Simulation summary

1. Y3CF3 (R-3): r2SCAN total magnetic moment per atom 0.04 μ_B/atom
2. Co3Th (R-3m): r2SCAN total magnetic moment per atom 0.00 μ_B/atom
3. sanguite (Cl3CuK) (P21/c): r²SCAN+U total magnetic moment per atom 0.00 μ_B/atom
4. GeRuV2 (Ama2): r2SCAN total magnetic moment per atom 0.00 μ_B/atom
5. Co2MnSc2 (Immm): r2SCAN total magnetic moment per atom 0.82 μ_B/atom
6. Cr3Mn3Te8 (R-3m): r²SCAN+rVV10 total magnetic moment per atom 1.64 μ_B/atom
7. CeGa2Al2 (I4/mmm): r2SCAN total magnetic moment per atom 0.24 μ_B/atom
8. eta-CCo2W4: r2SCAN total magnetic moment per atom 0.27 μ_B/atom
9. MnN3Sr (Cmcm): r2SCAN total magnetic moment per atom 0.00 μ_B/atom
10. AgCd2PuO6 (R3): r2SCAN total magnetic moment per atom 0.00 μ_B/atom
11. O3Rb4Tl (Cc): r²SCAN+rVV10 total magnetic moment per atom 0.00 μ_B/atom
12. Ni5Pt2Rh5 (C2/m): r2SCAN total magnetic moment per atom 0.82 μ_B/atom
13. Ba2HfO6Tc (Fm-3m): r2SCAN total magnetic moment per atom 0.00 μ_B/atom
14. Mg2AlCr3S8 (R-3m): r2SCAN total magnetic moment per atom 0.00 μ_B/atom
15. AlF6FrNi (Imma): r²SCAN+U total magnetic moment per atom 0.00 μ_B/atom
16. La2NiRh4P3 (P-4m2): r2SCAN total magnetic moment per atom 0.07 μ_B/atom
17. IrTi4Zr (C2/m): r2SCAN total magnetic moment per atom 0.00 μ_B/atom
18. ScFe2B2C (I4/mmm): r2SCAN total magnetic moment per atom 0.00 μ_B/atom
19. ZrTi2V (P4/mmm): r2SCAN total magnetic moment per atom 0.00 μ_B/atom
20. Ba3P (R-3m): r²SCAN+rVV10 total magnetic moment per atom 0.00 μ_B/atom
21. O10Pu4U (I4/m): r2SCAN total magnetic moment per atom 1.20 μ_B/atom
22. C16H20CuN14 (P-1): r²SCAN+rVV10 total magnetic moment per atom 0.02 μ_B/atom
23. AuPd2Y8 (C2/m): r2SCAN total magnetic moment per atom 0.07 μ_B/atom
24. ZnFeSiO4·H2O (Cc): r²SCAN+U total magnetic moment per atom 0.00 μ_B/atom
25. Cs9O3Tl4 (I23): r2SCAN total magnetic moment per atom 0.06 μ_B/atom
26. Cl6MnPb (R-3m): r²SCAN+U+rVV10 total magnetic moment per atom 0.00 μ_B/atom
27. Zr3Fe (C2/m): r2SCAN total magnetic moment per atom 0.00 μ_B/atom
28. Cl8Cu2RbZr (P-1): r²SCAN+U+rVV10 total magnetic moment per atom 0.00 μ_B/atom
29. InLa5Pd2 (I4/mcm): r2SCAN total magnetic moment per atom 0.07 μ_B/atom
30. Ba4Cl10Pu (I4/m): r²SCAN+rVV10 total magnetic moment per atom 0.40 μ_B/atom
31. P2PtRb4 (R-3m): r²SCAN+rVV10 total magnetic moment per atom 0.00 μ_B/atom
32. Cu3Ti4O12 (Im-3): r2SCAN total magnetic moment per atom 0.05 μ_B/atom